First-principles data

Crystal & System & Theory & Remark & Result \\
\hline
gaseous In(CH3S) & - & ωB97X-D3(BJ) & - & net dipole moment 2.21 D \\
elementary step CH$_3$OH* → CH$_3$O* + H* on (CH$_3$)$_3$CN-covered Mo(321) with 3.0 preadsorbed (CH$_3$)$_3$CN per nm² & lateral cell area: 1.67 nm² & r2SCAN+rVV10//rev-vdW-DF2 & the same calculation in rev-vdW-DF2 missed its lab check on clean surfaces' barriers; the layer has a lower arrangement that the search missed; the search may have missed a lower arrangement of the layer & energy barrier for the surface reaction from the adsorbed initial state 0.37 eV; E$_a$ of the reverse step, with the products adsorbed apart as the reference 2.31 eV \\
4H-silicon carbide & magnesium-silicon pair ($\mathrm{Mg_{Si}}$–$\mathrm{Si_{C}}$), carbon and silicon sites both quasi-cubic, net magnetic moments of 2 and 1 μB for charge states +2 and +1 respectively, charge state +1 in a metastable configuration & HISS & one charge is never the lowest (negative U); it has rearranged away from the named sites & generalized coordinate change ΔQ, charge states +2/+1 1.04 amu^½ Å; largest atomic displacement between the +2 and +1 charge states 0.09 angstrom \\
a shorted capacitor of wurtzite AlN (0001) between Ti-ended TiN(111) electrodes & 8 cation planes thick, rock-salt TiN strained to fit the film, abrupt single-domain model, with 1 N added for each outermost cation at its top interface, polarized away from the top interface & TASK on r2SCAN+rVV10 geometries & not checked against measurements; an electrode reconstructed; sensitive to spin in the reference capacitor & n-type Schottky barrier shift at the top interface with respect to the stoichiometric case 1.93 eV \\